Calculated properties

ordered KBr₀.₅Cl₀.₅ [P4/mmm] / revPBE (remark: doubtful: it includes the strain energy of another functional's geometry) / energy of mixing from KCl and KBr in the Pm-3m structure: 6.707 meV/atom